When Nb-site Na in B-Nb2O5 (space group C2/c) is calculated with r²SCAN, the Bader charge of the Na atom in charge state 0 is 0.88 e and the Bader charge of the Na atom in charge state -4 is 0.87 e.